At the revPBE level, Li4NiPdAs4 [C2/m] shows a density of electronic states g(E) within roughly 0.2 eV on either side of the Fermi level of 0.191 states/eV per atom.